* amorphous In-Ga-Zn oxide (In:Ga:Zn = 2:1:3), O atom (bonded to 2 In and 1 Ga; 3.15 Å from the defect) at an O vacancy (charge 0; the missing O was bonded to 2 In, 1 Ga and 1 Zn; nearest metals In at 1.9 Å, In at 2.2 Å, Ga at 2.4 Å, Zn at 3.0 Å and Zn at 3.4 Å): LAK on r2SCAN geometries (remark: such values missed their lab check; a learned potential made the glass; includes a lasting rearrangement of the glass; the sign means little, as η is near 1) ¹⁷O quadrupolar coupling constant C_Q -4.36 MHz
* a-In–Ga–Zn–O with cation ratio In:Ga:Zn = 2:2:1, O atom (bonded to 1 In, 2 Ga and 1 Zn at 1.89 to 2.21 Å), defect-free, melt-quenched sample 5: HSE06 on r2SCAN geometries (remark: such values missed their lab check; a learned potential made the glass; the sign means little, as η is near 1) ¹⁷O quadrupolar coupling constant C_Q -1.41 MHz
* a-In–Ga–Zn–O with cation ratio In:Ga:Zn = 3:1:2, O atom (bonded to 2 In and 2 Zn; 2.97 Å from the defect) at interstitial H (charge -1; as a hydroxyl; nearest metals Zn at 2.3 Å, Zn at 2.5 Å, In at 2.6 Å, In at 2.6 Å and In at 2.9 Å): r2SCAN (remark: such values missed their lab check; a learned potential made the glass; it may ionize in a larger cell; metals trap two of the electrons, and in HSE06 such forms are almost never as stable as charge +1; the sign means little, as η is near 1) ¹⁷O quadrupolar coupling constant C_Q -2.45 MHz, quadrupolar asymmetry 0.97
* amorphous InGaZnO₄ quenched at 3 K/ps, O atom (bonded to 2 In, 1 Ga and 1 Zn at 1.85 to 2.22 Å), defect-free, melt-quenched sample 4: r2SCAN (remark: such values missed their lab check; a learned potential made the glass) ¹⁷O quadrupolar coupling constant C_Q -2.49 MHz, quadrupolar asymmetry 0.47
* amorphous In-Ga-Zn oxide (In:Ga:Zn = 1:1:2), O atom (bonded to 1 In and 3 Zn at 1.87 to 2.18 Å), defect-free, quenched sample 1: LAK on r2SCAN geometries (remark: such values missed their lab check; a learned potential made the glass) ¹⁷O quadrupolar coupling constant C_Q -2.99 MHz
* amorphous In-Ga-Zn oxide (In:Ga:Zn = 2:1:1), O atom (bonded to 1 In, 1 Ga and 2 Zn; 2.95 Å from the defect) at an O vacancy holding one H (charge -1; as H on metal; the missing O was bonded to 1 Ga and 2 Zn; nearest metals Zn at 1.6 Å, Ga at 1.6 Å, Zn at 2.2 Å, Zn at 2.6 Å and In at 3.3 Å): r2SCAN (remark: such values missed their lab check; a learned potential made the glass; the structure isn't a minimum in HSE06; it may ionize in a larger cell; metals trap two of the electrons, and in HSE06 such forms are almost never as stable as charge +1) ¹⁷O quadrupolar coupling constant C_Q 2.64 MHz, quadrupolar asymmetry 0.62
* a-In–Ga–Zn–O with cation ratio In:Ga:Zn = 1:3:2, O atom (bonded to 1 In, 1 Ga and 2 Zn at 1.91 to 2.20 Å), defect-free, melt-quenched sample 7: r2SCAN with semicore states (remark: such values missed their lab check; a learned potential made the glass) ¹⁷O quadrupolar coupling constant C_Q -3.10 MHz
* amorphous In-Ga-Zn oxide (In:Ga:Zn = 3:1:1), O atom (bonded to 3 In and 1 Ga at 1.88 to 2.47 Å), defect-free, quenched sample 1: r2SCAN with semicore states (remark: such values missed their lab check; a learned potential made the glass) ¹⁷O quadrupolar coupling constant C_Q 3.11 MHz
* Ga-Zn-O in the amorphous phase (Ga:Zn at. ratio 1:5), O atom (bonded to 4 Zn; 2.88 Å from the defect) at interstitial H (charge +1; as a hydroxyl; nearest metals Zn at 2.3 Å, Zn at 2.4 Å, Zn at 2.5 Å, Zn at 2.7 Å and Zn at 2.7 Å): LAK on r2SCAN geometries (remark: such values missed their lab check; a learned potential made the glass; includes a lasting rearrangement of the glass) ¹⁷O quadrupolar coupling constant C_Q 1.61 MHz
* In-Zn-O in the amorphous phase (In:Zn at. ratio 1:5), O atom (bonded to 1 In and 3 Zn; 3.59 Å from the defect) at an O vacancy (charge 0; the missing O was bonded to 3 In and 2 Zn; nearest metals In at 1.5 Å, Zn at 2.2 Å, Zn at 2.3 Å, In at 2.6 Å and In at 2.6 Å): HSE06 on r2SCAN geometries (remark: such values missed their lab check; a learned potential made the glass) ¹⁷O quadrupolar coupling constant C_Q -3.07 MHz
* In-Ga-O in the amorphous phase (In:Ga at. ratio 3:1), O atom (bonded to 1 In and 2 Ga; to 2 In and 2 Ga without the defect; 2.62 Å from the defect) at interstitial H (charge +1; as a hydroxyl; nearest metals Ga at 2.4 Å, In at 2.5 Å, Ga at 2.5 Å, In at 2.5 Å and In at 2.6 Å): HSE06 on r2SCAN geometries (remark: such values missed their lab check; a learned potential made the glass; the structure isn't a minimum in HSE06) ¹⁷O quadrupolar coupling constant C_Q 4.93 MHz
* In-Ga-O in the amorphous phase (In:Ga at. ratio 1:1), O atom (bonded to 2 In and 1 Ga at 1.82 to 2.11 Å), defect-free, melt-quenched sample 3: HSE06 on r2SCAN geometries (remark: such values missed their lab check; a learned potential made the glass) ¹⁷O quadrupolar coupling constant C_Q 6.01 MHz
* amorphous In-Ga-Zn oxide (In:Ga:Zn = 5:1:3), O atom (bonded to 2 In and 3 Zn; 2.93 Å from the defect) at an O vacancy holding two H (charge +2; as one H on metal and a hydroxyl; the missing O was bonded to 3 In and 1 Zn; nearest metals In at 2.0 Å, In at 2.5 Å, In at 2.6 Å, Zn at 2.6 Å and In at 3.6 Å): r2SCAN (remark: such values missed their lab check; a learned potential made the glass) ¹⁷O quadrupolar coupling constant C_Q -1.31 MHz, quadrupolar asymmetry 0.47
* a-Ga₂O₃, O atom (bonded to 3 Ga at 1.87 to 1.93 Å) (the higher in coupling of 2 such), defect-free, melt-quenched sample 4: r2SCAN with semicore states (remark: such values missed their lab check; a learned potential made the glass) ¹⁷O quadrupolar coupling constant C_Q 4.68 MHz
* a-In–Ga–Zn–O with cation ratio In:Ga:Zn = 4:2:3, O atom (bonded to 1 In, 1 Ga and 2 Zn; 2.82 Å from the defect) at an O vacancy holding two H (charge +2; as one H on metal and a hydroxyl; the missing O was bonded to 2 In and 2 Ga; nearest metals Ga at 1.8 Å, Ga at 2.2 Å, In at 2.4 Å, In at 2.5 Å and Zn at 3.5 Å): r2SCAN (remark: such values missed their lab check; a learned potential made the glass) ¹⁷O quadrupolar coupling constant C_Q -2.04 MHz, quadrupolar asymmetry 0.29
* In-Ga-O in the amorphous phase (In:Ga at. ratio 1:5), O atom (bonded to 1 In and 2 Ga; 2.54 Å from the defect) at interstitial H (charge -1; as H on metal; nearest metals Ga at 1.6 Å, In at 2.5 Å, Ga at 3.0 Å, Ga at 3.2 Å and Ga at 3.5 Å): LAK on r2SCAN geometries (remark: such values missed their lab check; a learned potential made the glass; usually not the lowest form at this charge) ¹⁷O quadrupolar coupling constant C_Q 4.91 MHz
* amorphous In-Ga-Zn oxide (In:Ga:Zn = 4:1:1), O atom (bonded to 3 In and 1 Ga; 2.73 Å from the defect) at an O vacancy (charge 0; the missing O was bonded to 3 In and 1 Ga; nearest metals Ga at 1.5 Å, In at 1.8 Å, In at 2.3 Å, In at 2.8 Å and In at 3.8 Å): r2SCAN (remark: such values missed their lab check; a learned potential made the glass; the sign means little, as η is near 1) ¹⁷O quadrupolar coupling constant C_Q 3.05 MHz, quadrupolar asymmetry 0.99
* a-In–Ga–Zn–O with cation ratio In:Ga:Zn = 5:1:6, O atom (bonded to 2 In and 2 Zn; 3.69 Å from the defect) at an O vacancy holding one H (charge -1; as H on metal; the missing O was bonded to 3 In; nearest metals In at 1.9 Å, In at 2.2 Å, In at 2.4 Å, In at 2.5 Å and Ga at 3.6 Å): r2SCAN (remark: such values missed their lab check; a learned potential made the glass; it may ionize in a larger cell; metals trap two of the electrons, and in HSE06 such forms are almost never as stable as charge +1; includes a lasting rearrangement of the glass) ¹⁷O quadrupolar coupling constant C_Q -2.17 MHz, quadrupolar asymmetry 0.23
* In-Zn-O in the amorphous phase (In:Zn at. ratio 1:3), O atom (bonded to 3 In and 2 Zn; to 2 In and 2 Zn without the defect; 2.74 Å from the defect) at an O vacancy holding one H (charge +1; as H on metal; the missing O was bonded to 1 In and 3 Zn; nearest metals Zn at 1.7 Å, In at 2.1 Å, Zn at 2.2 Å, Zn at 2.5 Å and Zn at 3.1 Å): r2SCAN (remark: such values missed their lab check; a learned potential made the glass) ¹⁷O quadrupolar coupling constant C_Q -2.51 MHz, quadrupolar asymmetry 0.34
* In-Zn-O in the amorphous phase (In:Zn at. ratio 5:1), O atom (bonded to 4 In at 2.11 to 2.25 Å), defect-free, melt-quenched sample 2: HSE06 on r2SCAN geometries (remark: such values missed their lab check; a learned potential made the glass) ¹⁷O quadrupolar coupling constant C_Q 1.64 MHz
* a-In–Ga–Zn–O with cation ratio In:Ga:Zn = 3:2:1, O atom (bonded to 1 In, 1 Ga and 1 Zn; 3.04 Å from the defect) at interstitial H (charge -1; as a hydroxyl; nearest metals Zn at 2.5 Å, Ga at 2.5 Å, In at 2.7 Å, In at 2.8 Å and Ga at 3.0 Å): r2SCAN (remark: such values missed their lab check; a learned potential made the glass; metals trap two of the electrons, and in HSE06 such forms are almost never as stable as charge +1; the sign means little, as η is near 1) ¹⁷O quadrupolar coupling constant C_Q -2.95 MHz, quadrupolar asymmetry 0.96
* amorphous In-Zn oxide (In:Zn = 1:1), O atom (bonded to 2 In and 3 Zn; 3.37 Å from the defect) at an O vacancy holding two H (charge +2; as one H on metal and a hydroxyl; the missing O was bonded to 2 In and 1 Zn; nearest metals Zn at 1.9 Å, In at 2.0 Å, In at 2.3 Å, In at 3.2 Å and In at 3.4 Å): HSE06 on r2SCAN geometries (remark: such values missed their lab check; a learned potential made the glass) ¹⁷O quadrupolar coupling constant C_Q 1.30 MHz